DFT results

Task: estimate the r²SCAN0 result for Ba3 Hf2 O7 in I4/mmm.
Answer: net magnetic moment 0.00 μB/atom